Crystal, Space group, Method, Remark, Result
Hf5Sn3S, P63/mcm, r²SCAN, -, mean interband ε2 from 800 to 2500 nm 33
LaMgInSe3, Cmcm, r²SCAN+rVV10, -, nearest neighbours (Mg–Se) 2.53 Å; nearest neighbours (La–Se) 3.00 Å; nearest neighbours (In–Se) 3.36 Å
tin ditelluride (SnTe2), P21/m, r²SCAN+rVV10, -, volume 32.2 Å³ per atom
MgPd4Al3, P4/mmm, r²SCAN, "metallic, and in good metals electrons carry most of the heat", bulk over shear modulus 2.79; longitudinal sound speed 5.41 km/s; transverse sound speed 2.67 km/s; mean sound speed 3.00 km/s; Debye temperature 365 K; minimum lattice thermal conductivity 1.0 W/(m K)
TlFe(CO3)2, R-3, r²SCAN+U, -, energy above hull 0.0 meV/atom; density 4.87 g/cm³; formation energy with spin-orbit coupling -1.494 eV/atom
Ce8CoS17, C2/m, r²SCAN, -, calculated band gap 0.08 eV
CoNi6Pt5, Immm, r²SCAN, -, states at the Fermi level per eV per atom of its element (Co 3d) 1.23; states at the Fermi level per eV per atom of its element (Ni 3d) 1.46; states at the Fermi level per eV per atom of its element (Pt 5d) 0.60
Na3Ga3GeO8, R-3m, HSE, -, calculated band gap 5.19 eV